Calculated properties

| crystal | space group | case | functional | remark | result |
|---|---|---|---|---|---|
| Ti2InN MAX phase | - | (11-20) facet, t_film = 7.6 Å | HSE06 | doubtful: it includes the strain energy of another functional's geometry | surface energy 1.85 J/m2 |
| GeRhTe3 | R-3 | 2D slab, 3L | HSE06+D3 | - | ionization potential 5.20 eV |